First-principles data

| crystal | symmetry | case | method | remark | result |
|---|---|---|---|---|---|
| MgZnGeSiAs4 | I-4 | +1.2% uniaxial strain along [110] | HSE | - | lattice constant a 5.805 Å; lattice constant c 11.02 Å; density 4.385 g/cm³; mean distance to the nearest neighbour 2.420 Å; shortest distance from Si to its first shell of neighbours 2.366 Å; longest distance from Si to its first shell of neighbours 2.373 Å |
| triclinic C₁₆H₁₁N₃ | P-1 | at 4 GPa | PBE0 | - | theoretical smallest direct gap 2.924 eV |
| Fe5PtCoNi3 | P4mm | -1.6% biaxial strain in the (001) plane | r²SCAN | - | magnetic moment 1.87 μB per atom |
| RbLiCuP | P21/m | - | HSE | - | theoretical band gap 1.30 eV |
| nitronium nitrate (N₂O₅) | P6₃/mmc | at 1 GPa | DFT-LDA | - | theoretical band gap 0.77 eV |
| trigonal TiIrCuAl₅ | P3m1 | - | r²SCAN | - | volume 15.3 Å³ per atom |
| monoclinic C₆H₈N₂O₂ | P2₁/c | +2.4% biaxial strain in the (001) plane | RS-DDH | - | theoretical smallest direct gap 4.579 eV |
| MoO3 | P63 | - | r²SCAN | doubtful | mean distance to the nearest neighbour 1.763 Å |
| AgAlGeO4 | I-4 | I-4 order with 33% unlike pairs | HSE | - | formation energy -1.88 eV per atom |
| monoclinic Ru₂CuAl₆ | C2/m | +1.2% uniaxial strain along [100] | vdW-DF-cx | - | volume 14.1 Å³ per atom |
| tetragonal Co₂Ru₂GeSi | P4mm | - | TM | doubtful | volume 13.4 Å³ per atom |
| MgCd6ZnS8 | P-42m | - | PET-OMat-S (machine-learned potential) | - | volume 24.9 Å³ per atom |
| Ti2Pt2S3Se5 | Pm | - | r2SCAN+rVV10 | - | onset of strong absorption (10 per μm) 1.189 eV; reflectance at 589 nm 46.17 %; refractive index at 589 nm 3.679; refractive index at 193 nm 1.671; extinction coefficient at 193 nm 1.186 |
| monoclinic RhCoRu₂Ni₂ | Cm | at 16 GPa | GGA-PBEsol | - | theoretical band gap 0.00 eV |
| cubic Gd₃SnC | Pm-3m | - | HSE | - | theoretical band gap 0.00 eV |
| trigonal GeBi₂Sb₂Se₇ | P3m1 | - | DFT-LDA | - | formation energy -0.30 eV per atom |
| monoclinic NiPtAu₂Ag₄ | Pm | -3% biaxial strain in the (001) plane | r²SCAN | - | volume 15.7 Å³ per atom |
| tetragonal Fe₃B₂ | P4/mbm | at 6 GPa | GGA-PBEsol | - | density of states within about 0.2 eV of the Fermi level 0.824 states/eV per atom; spin polarisation near the Fermi level -26.37 %; largest spin moment on one atom 1.745 μB; magnetocrystalline anisotropy (positive for an easy axis) -0.016 meV/atom; magnetocrystalline anisotropy per volume (positive for an easy axis) -0.315 MJ/m³; orbital moment of the most magnetic element 0.034 μB |
| triclinic Cu₂CdSiSeS₃ | P1 | - | r²SCAN | - | formation energy -0.58 eV per atom |
| monoclinic Pb₂ZnO₂Cl₂ | C2/m | - | rev-vdW-DF2 | - | hole mass (harmonic mean over directions) 1.064 m_e |
| tetragonal TaZnAl₂ | I-4m2 | - | WC | - | density of states within about 0.2 eV of the Fermi level 0.353 states/eV per atom; mean Fermi velocity 5.289 10⁵ m/s; shear modulus (Hill average) 91.87 GPa; Young's modulus (Hill average) 225.6 GPa; energy relative to the I4/mmm structure 2.04 meV/atom; Poisson's ratio (Hill average) 0.228 |
| trigonal Cs₂AgCoCl₆ | P-3m1 | - | DFT-LDA | - | bulk modulus 16 GPa |
| trigonal Mg₃Cd₂HgSe₆ | P3m1 | at 2 GPa | MACE-MPA-0 (machine-learned potential) | - | volume 27.6 Å³ per atom |
| trigonal Cd₂Zn₄S₃Se₃ | P3m1 | - | Stillinger-Weber (force field) | - | bulk modulus 72 GPa |